{"formula": "Ir2FeSi", "sg": "Cmcm", "xc": "r2SCAN", "DOS at E_F with SOC [per eV per atom]": 0.46, "cohesive energy including spin-orbit coupling [eV per atom]": 5.88}
{"formula": "PtAuZn2", "sg": "Pmmm, no. 47", "xc": "r2SCAN", "DOS at E_F with SOC [per eV per atom]": 0.25}